Computed values

| Formula | Theory | Remark | ΔE_rxn (species adsorbed separately) [eV] |
|---|---|---|---|
| reaction step from MoO₂Cl₂* and SiH₃* to MoO₂Cl* and SiH₃Cl* on the Mo(321) facet | rev-vdW-DF2 | this method puts whole depositions too far uphill | 1.15 |